Calculated properties

Crystal & Symmetry & Theory & Energy separation ΔE to the next valence band [eV] \\
\hline
SrMgH$_4$ & Cmc2$_1$ & DFT-r2SCAN & 1.00 \\
SrLaAgTe$_3$ & P2$_1$/m & r²SCAN+rVV10 & 0.15 \\
Rb2Pt(CN)4 & Imma & DFT-r2SCAN & 0.83 \\
Sn$_3$PS$_4$Cl$_3$ & R3 & r²SCAN+rVV10 & 0.08 \\
BiMg$_2$VO$_6$ & Cmcm & DFT-r2SCAN & 0.03 \\
HoGaO3 & Pnma & DFT-r2SCAN & 0.00 \\
Hg$_3$ZrSe$_2$F$_6$ & P-3m1 & DFT-r2SCAN & 0.00 \\
K6BrF5 & C2/m & DFT-r2SCAN & 0.01 \\
H3 K2 Rb1 & P-3m1 & DFT-r2SCAN & 0.13 \\
CsK$_2$CuO$_2$ & I4/mmm & DFT-r2SCAN & 0.00 \\
IrS$_2$ & Pnma & DFT-r2SCAN & 0.00 \\
C10H7NS & P-1 & r²SCAN+rVV10 & 0.06 \\
Cs$_3$Sr$_2$PbBr$_9$ & P-3m1 & r²SCAN+rVV10 & 0.35 \\
CaTi$_2$O$_5$ & C2 & DFT-r2SCAN & 0.48 \\
LiWO$_3$ & C2/m & r²SCAN+U & 1.91 \\
InCl$_2$ & Pnna & r²SCAN+rVV10 & 0.00 \\
C12H11Cl2HgNOS & P-1 & r²SCAN+rVV10 & 0.25 \\
CaPmReN$_4$ & P2$_1$/m & DFT-r2SCAN & 0.29 \\
Ti$_3$Pt$_4$Bi$_2$Sb$_2$ & I-42m & DFT-r2SCAN & 0.13 \\
SrZnOTe & P6$_3$mc & DFT-r2SCAN & 0.00 \\
RbLiV$_2$O$_6$ & C2/c & DFT-r2SCAN & 0.00 \\
RbAsIF$_3$ & P-1 & DFT-r2SCAN & 0.24 \\
Cs3AgSe2 & R-3c & r²SCAN+rVV10 & 0.00 \\
C$_9$H$_8$Cl$_2$O & P2$_1$/c & r²SCAN+rVV10 & 0.00 \\